{"formula": "ordered NiGe1.5Si0.5", "sg": "Aem2, no. 39", "case": "P = 1.5 GPa", "xc": "DFT-LDA", "density of states within about 0.4 eV of the Fermi energy [states/eV per atom]": 0.348}
{"formula": "Nb3HfO8", "sg": "Pmmm, no. 47", "xc": "DFT-LDA", "density of states within about 0.4 eV of the Fermi energy [states/eV per atom]": 0.466}
{"formula": "zeta phase FeZn13", "case": "+1.2% (001) biaxial strain", "xc": "DFT-LDA", "density of states within about 0.4 eV of the Fermi energy [states/eV per atom]": 0.287}
{"formula": "NiCu10Al3", "sg": "P3m1, no. 156", "case": "P = 8 GPa", "xc": "vdW-DF3-opt1", "remark": "doubtful", "density of states within about 0.4 eV of the Fermi energy [states/eV per atom]": 0.390}
{"formula": "Sc5Ge3", "sg": "P63/mcm, no. 193", "case": "-3% (0001) biaxial strain", "xc": "MS0", "remark": "doubtful: the average over energy may be far from the value at the Fermi level itself, and can even change the other way", "density of states within about 0.4 eV of the Fermi energy [states/eV per atom]": 0.512}
{"formula": "Mn4CoRh7Al4", "sg": "P-43m, no. 215", "xc": "r²SCAN", "density of states within about 0.4 eV of the Fermi energy [states/eV per atom]": 0.555, "spin polarization ratio near the Fermi energy [%]": 50.20, "maximum local spin moment [μ_B]": 3.631}
{"formula": "TaIr", "sg": "Pmma", "xc": "r²SCAN+rVV10", "density of states within about 0.4 eV of the Fermi energy [states/eV per atom]": 0.725}
{"formula": "CdZr3C2", "sg": "P63/mmc", "xc": "r²SCAN", "density of states within about 0.4 eV of the Fermi energy [states/eV per atom]": 0.440}